Calculated properties

clean Ni(111) single-crystal surface, ordered monolayer of the phosphonic acid C6H7O3P (R-PO(OH)2 → RPO3H* + ½ H2, R = phenyl) / rev-vdW-DF2 (remark: this kind of calculation missed its lab check) / optimal packing density among 3.21, 3.85 and 4.81 (lowest energy per molecule) 3.85 molecules/nm²
clean RuAl(110), ordered monolayer of the sulfonic acid C4H10O3S (R-SO3H → RSO3* + ½ H2, R = butyl) / optB88-vdW on rev-vdW-DF2 geometries (remark: this kind of calculation missed its lab check; r2SCAN+rVV10's magnetism here may be an artefact) / energetically most favourable coverage on a per-molecule basis, of 3.19 and 3.99 3.19 molecules/nm²